| Compound | Case | Method | Remark | Arrhenius activation energy of the reaction from the adsorbed state (250 °C) [eV] | Log10 of the rate constant of the reaction from the adsorbed state in s⁻¹ (250 °C) | Log10 of the reverse rate constant in s⁻¹ (250 °C) | Log10 of the reaction probability per collision (250 °C) |
|---|---|---|---|---|---|---|---|
| a-Si₃N₄ slab terminated by NH₂ (4.3 nm⁻²) and NH (4.3 nm⁻²) | reaction toluidine → C7H8N* + H* (by N-H scission, opening one of the surface's Si-N bonds; toluidine = p-toluidine), 1.16 nm² cell, gas at 10 Pa | transition-state theory on optB88-vdW//r2SCAN+rVV10 | r2SCAN+rVV10 missed its lab check on sticking probabilities; its edge-sharing tetrahedra may be unusually reactive; one patch of a glass that a learned potential made; the slab has a lower form | 1.53 | -2.8 | -5.4 | -12.3 |